Simulation summary

At the r2SCAN+rVV10 level, the reaction CoCp(CO)2 → Co(C5H5)(CO)* + CO (CoCp(CO)2 = dicarbonyl(cyclopentadienyl)cobalt) on a-Si3N4 surface bearing 4.3 NH2 groups and 4.3 NH groups per nm² (simulation cell cross-section 1.16 nm²) (remark: its electronic state is in doubt; one patch of a glass that a learned potential made; the slab has a lower form) shows a Co-N distance at the transition state (a bond that the reaction forms) of 2.11 Å, a Co-C distance at the transition state (a bond that the reaction breaks) of 2.14 Å and a lower bound on the transition state's imaginary frequency of 172 cm-1.